First-principles data

At the HSE06-D3//r²SCAN+rVV10 level, SiMe3Cl adsorbed on bare rutile GeO2(110) (molecular adsorption, coverage 0.93 nm⁻²) (remark: not checked against measurements; depends on the slab's thickness; at best metastable, as a reacted form is lower in r2SCAN+rVV10) shows an energy of adsorption, negative when adsorption is favorable of -1.06 eV.

At the r²SCAN+rVV10 level, the reaction Zn-O + HCl → Zn-Cl + H-O of one molecule with one Zn-O bond in amorphous ZnSnO3 (at one 2.1 Å bond picked as typical, with the attacked Zn bonded to 6 O, and the leaving O to 3 Zn and 1 Sn at angles of 89°, 107° and 148° to the bond) (remark: this method missed its lab check on reaction energies; a learned potential made the glass; other bonds change too; the search is unsure in glasses with a metal; the molecule falls apart with no barrier; the energy may include a settling of the glass) shows a reaction free energy (25 °C, 1 bar of each gas) of 1.44 eV, a reaction free energy (400 °C, 1 bar of each gas) of 2.09 eV and a reaction free energy (900 °C, 1 bar of each gas) of 2.95 eV.

According to DFT-HSE06, OH on Se's site in free-standing monolayer GeSe (puckered) (remark: such sites, shapes and spins missed their lab check) has a net spin polarization N_↑ − N_↓ in the +1 charge state of 0.0 Bohr magnetons, a net spin polarization N_↑ − N_↓ in the 0 charge state of 1 Bohr magnetons and a net spin polarization N_↑ − N_↓ in the -1 charge state of 0.0 Bohr magnetons.

According to LAK on r²SCAN geometries, a Ga atom (bonded to 4 O; 3.12 Å from the defect) at interstitial H (charge +1; as a hydroxyl; nearest metals Ga at 2.5 Å, In at 2.6 Å, In at 2.9 Å, Ga at 3.1 Å and Ga at 3.2 Å) in amorphous ternary oxide containing indium and gallium in a mole ratio of 1 to 1 (remark: such values missed their lab check; a learned potential made the glass) has a C_Q(⁷¹Ga) of 12.9 MHz.

According to HSE06 ΔSCF on r²SCAN+rVV10 geometries, a surface Hf atom (bonded to 7 O; 3.1 Å below the adsorbate-free surface's top heavy atom) beside intact adsorbed TiF4 on amorphous HfO$_2$ with a surface OH density of 6.7 nm⁻² (surface coverage 0.84 nm⁻²) (remark: its lab check passed, but had no case like this; one small patch, and a learned potential made the glass; partly dissociated, with a bond stretched by over 18%; its calibration, in a metal, may not carry over; a bond of the surface opens; less sure for a transition metal in a compound) has a BE(Hf 4f7/2) relative to E$_{vac}$ of the surface prior to adsorption (single-line experimental calibration) of 21.09 eV.

According to HSE06-D3(BJ)//r²SCAN+rVV10, the etch step (*O)SiF3 + HF(g) + HF(g) → *OH + HF(g) + SiF4(g) (HF breaking the last Si-O back bond, with a second HF as the proton's relay; once the site has reacted with 2 HF; the site also has a dative bond to *NH2) on a-Si$_2$N$_2$O slab carrying 1.7 NH$_2$, 3.4 OH and 3.4 NH per nm² of surface (reactive Si, pre-reaction bond lengths F 1.64, F 1.64, F 1.67, N 1.75, O 1.77 Å, 1.77 Å bond broken, 1.18 nm² supercell) (remark: r2SCAN+rVV10 missed its lab check on barriers; a higher saddle may lie on the way; a proton is already shared or passed in the adsorbed state; its edge-sharing tetrahedra may be unusually reactive; one patch of a glass that a learned potential made; one site of one small amorphous model; other bonds change too; the reference surface relaxed to a lower form; the relay never takes the proton; the surface is metastable, as it has a lower form) has a forward barrier from the adsorbed state of 1.92 eV.

At the r²SCAN+rVV10 level, non-polar orthorhombic (Pbcn) HfO2 with Sc on 6.25% of the cation sites and compensating vacancies on 1.56% of the O sites (clamped to the polar phase's (111) plane at +3% biaxial strain, in its own lowest orientation, one quasi-random Hf30Sc2O63 cell) (remark: not checked against measurements) shows a shortest lattice parameter of the pseudocubic cell of 5.014 Å, a median of the three pseudocubic lattice parameters of 5.191 Å and a pseudocubic long-axis length of 5.521 Å.

At the PBEsol on HSE06 geometries level, interstitial H (charge -1; 2.0 Å into the amorphous SiO2 from the interface; nearest its centre are H at 0.0 Å, Si at 1.5 Å and O at 2.4 Å) in a stack of SiO2 on Si0.5Ge0.5(001) strained to Si (remark: atoms' shifts narrowly missed their lab check; one small model of the interface; the alloy is an ordered stand-in) shows an initial-state O 1s BE shift due to the defect for the atom with the higher of 2 distinct values 2.6 Å from its center of -0.14 eV, an initial-state shift in the 2p binding energy of one germanium atom caused by the defect centered 2.6 Å away of -1.22 eV, an initial-state shift in the 2p binding energy of one silicon atom caused by the defect centered 2.9 Å away of -0.23 eV, an initial-state shift in the 1s binding energy of one oxygen atom caused by the defect centered 2.9 Å away of -0.37 eV, an initial-state shift in the 2p binding energy of one silicon atom caused by the defect centered 3.0 Å away of -0.48 eV and an initial-state shift in the 1s binding energy of one oxygen atom caused by the defect centered 3.3 Å away of -0.32 eV.